Calculated properties

Crystal	System	Theory	Remark	Shift ΔE of the lowest CBM-derived majority-spin level upon doping [eV]	Majority-spin spectral weight of the lowest CBM sublevel [%]	Doping-induced shift of the second-lowest majority-spin CBM sublevel [eV]	Spectral weight of the second-lowest CBM-derived level (majority spin) [%]	ΔE on doping of the third-lowest level into which the CB edge splits, majority spin [eV]	Percentage spectral weight of the third-lowest split CBM level, majority-spin channel [%]
2H-WSe2:Cl (P63/mmc, 6.25% Se-site substitution, [Cl] = 2.0×10²¹ cm⁻³)	bulk layered structure, periodically repeated neutral impurities, r2SCAN+rVV10 lattice of the pure host, spin-orbit coupling not included	LAK on r²SCAN+rVV10 geometries	not checked against measurements	-0.674	15	-0.210	58	0.201	17